DFT results

monoclinic RbZn2N2O2F7 (C2/m, #12) by HSE06+D3 → total magnetic moment per atom 0.0 μ_B/atom
monoclinic Zr5Te3I (Cm, #8) by r²SCAN, from the Fermi surface → average Drude plasma frequency 2.29 eV